Crystal & Case & Theory & Remark & Result \\
\hline
one NH₃ molecule on freestanding N-doped porous graphene (pore of one missing six-atom ring, 6 substitutional N atoms at the rim) & - & RPBE-D3(0) on r2SCAN+rVV10 geometries & r2SCAN+rVV10 missed its lab check on the few such cases measured & physisorption energy E_phys (negative if exothermic) -0.370 eV \\
bare TiN(100) & tetrakis(dimethylamido)hafnium adsorbed on a full inhibitor layer of aniline (bound by aniline → C6H6N* + ½ H2; 4.5 per nm²), 1.78 nm² cell & rev-vdW-DF2//r2SCAN+rVV10 & not checked against measurements; its electronic state is in doubt & ΔE_ads for the molecularly adsorbed state (negative = stable) -0.58 eV \\
H loss from Si₃H₈* to give SiH₃SiHSiH₃* and H* on Si-terminated C49-TiSi₂(021) (a axis shortest, b axis longest) & - & RPBE//rev-vdW-DF2 & an adsorbate has partly split; further bonds break past the saddle; the reactant is unbound in this method, so this means little & Ea from the adsorbed reactant 0.02 eV \\
single interstitial Al atom in a-MgAl₂O₄ & charge +3 e, most stable site in each amorphous cell, cell-averaged & r2SCAN & this method missed its lab check; a learned potential made the glass & distance from Al to its nearest neighbor 1.76 Å \\
Hf adatom on a freestanding 2H-WS₂ monolayer & - & HSE06 & the same atoms are lower as another defect; such values missed their lab check & (0/+) level relative to the valence band maximum 1.60 eV; (0/+) level's depth below the conduction band minimum 0.76 eV; ε(+1/0) vs. vacuum -4.51 eV; (-/0) level relative to the valence band maximum 2.41 eV; (-/0) level's depth below the conduction band minimum -0.04 eV; ε(0/-1) vs. vacuum -3.71 eV \\
Al₂O₃ (amorphous) & reaction Al-O + H2S → Al-SH + H-O of one molecule with one Al-O bond, for one representative 1.82 Å Al–O bond, attacked Al coordinated by 5 O, leaving O by 3 Al, at 118° and 132° to the breaking bond & rev-vdW-DF2 on r2SCAN+rVV10 geometries & not checked against measurements; a learned potential made the glass; other bonds change too; the search is unsure in glasses with a metal; includes a lasting rearrangement of the glass & insertion energy of the intact molecule from the gas phase to a site beside the bond in the empty glass 4.28 eV \\
amorphous HfO2 with 6.7 OH per nm² & (cyclopentadienyl)tris(dimethylamido)zirconium adsorbed, 1.19 nm² cell & transition-state theory on rev-vdW-DF2//r2SCAN+rVV10 & not checked against measurements; includes a rearrangement of the surface; one patch of a glass that a learned potential made & Arrhenius desorption activation energy of the intact molecule at 250 °C 1.33 eV; log10 k_des (k_des in s⁻¹) for desorption of the intact molecule at 150 °C 6.6; log10 k_des (k_des in s⁻¹) for desorption of the intact molecule at 250 °C 9.6; log10 k_des (k_des in s⁻¹) for desorption of the intact molecule at 350 °C 11.6; log10 k_des (k_des in s⁻¹) for desorption of the intact molecule at 450 °C 13.1 \\
CH₃CH₂CH₂CH₃/RhAl(110) with mixed Al/Rh termination & - & detailed balance with unit sticking on rev-vdW-DF2 & this method missed its lab check on binding energies & desorption rate constant at 200 °C, log10(k/s⁻¹) 10.7; desorption rate constant at 300 °C, log10(k/s⁻¹) 11.6; desorption rate constant at 400 °C, log10(k/s⁻¹) 12.1 \\